Calculated properties

r2SCAN+rVV10 predicts that a single Co adatom on bare rutile TiO2(110) (remark: may depend on the cell and k-mesh; depends on the slab's thickness) has a nearest-neighbour distance to O at the saddle point for the most facile hop of 1.87 Å, an adatom z coordinate at the saddle point of the easiest hop, with the clean surface's topmost atom at z = 0 of 0.57 Å, a Bader charge in the transition state (TS) of the easiest hop of 0.87 e and a magnitude of the adatom's Hirshfeld spin moment at the transition state of the lowest-barrier hop of 1.99 μB.